First-principles data

When a single Ru adatom on two layers of pseudomorphic Co on Cu(100) is calculated with transition-state theory on RPBE with PBEsol's prefactor (remark: not checked against measurements; the added element's arrangement is assumed), the site-to-site jump frequency per path along the easiest direction at 25 °C is 0.0056 s⁻¹, the site-to-site jump frequency per path along the easiest direction at 100 °C is 5.2 s⁻¹, the site-to-site jump frequency per path along the easiest direction at 250 °C is 12000 s⁻¹ and the site-to-site jump frequency per path along the easiest direction at 400 °C is 910000 s⁻¹.